Within r²SCAN, HfSn3O8 (space group I-42m) (at 7.5 GPa) is found to have a CBM effective mass of 0.27 m₀.

Within r²SCAN, orthorhombic W2Si3Ge (space group Amm2, No. 38) (+0.8% biaxial strain in the (001) plane) is found to have a longest Si–X distance (X = first-shell neighbor) of 2.689 Å and a strain perpendicular to the (001) plane of -0.277 %.

Within rev-vdW-DF2, monoclinic Sn2Ge2Se3Te (space group Pm, No. 6) is found to have a CBM effective mass of 0.33 m₀.

orthorhombic Sr2ZnS3 (space group Pnma, No. 62) (-2.4% biaxial strain in the (001) plane) was studied in AM05, where its theoretical lowest direct bandgap equals 2.457 eV.

Within LDA+U, Cd2CuO2Cl2 (space group I4/mmm) is found to have a theoretical band gap E_g of 0.00 eV.

Within GGA-PBE, KLaRu2O6 (space group P4/mmm) (remark: doubtful) is found to have a magnetic moment per atom of 0.07 μ_B/atom.

tetragonal Fe2RuNi (space group P4/mmm, No. 123) was studied in GGA-PBE (remark: not the ground state), where its largest atomic spin magnetic moment equals 2.641 Bohr magnetons.

Within GGA-PBEsol, LiNbO3-type magnesium metasilicate (-1.6% uniaxial strain along [1-100]) is found to have a lowest zone-center optical phonon frequency (negative if imaginary) of 273.0 cm-1.

monoclinic Y2In3AlN6 (space group Cm, No. 8) was studied in r²SCAN, where its crystallographic density D_x equals 6.819 g/cm³, its mean nearest-neighbor separation equals 2.182 Å, its a-axis length equals 14.04 Å, its b lattice parameter equals 3.347 Å, its unit-cell parameter c equals 6.761 Å and its angle between the a and c axes of the conventional cell equals 104.0 °.

Within r²SCAN, tetragonal BaMoS4 (space group I41/a, No. 88) (-2% uniaxial strain along [001]) is found to have an a-axis length of 6.529 Å, a unit-cell parameter c of 16.01 Å, a crystallographic density D_x of 3.519 g/cm³, a mean nearest-neighbor separation of 2.366 Å, a smallest first-neighbour distance of barium of 3.257 Å and a longest Ba–X distance (X = first-shell neighbor) of 3.279 Å.

Within PET-OMat-S (machine-learned potential), MnFe3 (space group R-3m) (-0.5% biaxial strain in the (11-20) plane) is found to have a strain energy per atom of 0.538 meV/atom and an average in-plane stress (tensile positive) of -1.624 GPa.

Within r²SCAN, cubic K2TaVO6 (space group Fm-3m, No. 225) is found to have a Hill shear modulus of 125.4 GPa, a Young's modulus (Voigt–Reuss–Hill average) of 311.5 GPa, a c11 of 378.2 GPa, a c12 of 112.5 GPa and a c44 of 120.7 GPa.

orthorhombic BiSbO2Te2 (space group Cmmm, No. 65) (at 6 GPa) was studied in GGA-PBE, where its electronic DOS in a window of about ±0.2 eV centered on the Fermi energy equals 0.324 states/eV per atom.

tetragonal Pb2HfTaO6 (space group P4/mmm, No. 123) (+1% biaxial strain in the (001) plane) was studied in PET-OMAD-S (machine-learned potential), where its strain energy per atom equals 3.139 meV/atom and its average in-plane stress (tensile positive) equals 3.650 GPa.

HfSnSiGeO8 (space group Cm) was studied in GGA-PBE, where its volume per atom equals 12.0 Å^3/atom.

Within PET-OMAD-S (machine-learned potential), rhombohedral TiMoN (space group R3m, No. 160) is found to have a lowest zone-center optical phonon frequency (negative if imaginary) of 187.9 cm-1.

tetragonal CoNiCu2 (space group P4mm, No. 99) was studied in GGA-PBEsol, where its magnetic moment per atom equals 0.50 μ_B/atom.

tetragonal Rb2PbCdCl6 (space group P4/mmm, No. 123) was studied in SevenNet-l3i5 (machine-learned potential) (remark: without LO-TO splitting), where its ω_max(Γ) equals 239 cm-1.

hexagonal Si3P4 (space group P63/m, No. 176) was studied in PET-OMat-S (machine-learned potential), where its volume per atom equals 21.8 Å^3/atom.

Within GFN1-xTB (tight binding), spinel magnesium gallate is found to have a volume per atom of 11.0 Å^3/atom.

4H-zinc selenide (+3.6% biaxial strain in the (0001) plane, other dimensions held) was studied in GGA-PBEsol, where its mean nearest-neighbor separation equals 2.477 Å, its smallest first-neighbour distance of selenium equals 2.473 Å and its longest Se–X distance (X = first-shell neighbor) equals 2.510 Å.

A sheet of antimony selenide (Sb2Se3) was studied in DFT-LDA, where its mean in-plane stiffness (2D Young's modulus) equals 70.29 N/m.

In the lab, unstrained K0.5Bi0.5TiO3 (alloy, P4mm) shows an optical gap of 3.01 eV (ceramic, direct, (αhν)^2 plot, UV-visible Tauc plot). KBiTi2O6 (space group Fm-3m) (on the lattice of KBiZr2O6) was studied in r²SCAN, where its theoretical band gap E_g equals 1.32 eV.

trigonal PbSi4C4Sn (space group P3m1, No. 156) (+0.8% biaxial strain in the (0001) plane) was studied in rev-vdW-DF2, where its strain perpendicular to the (0001) plane equals -0.106 %.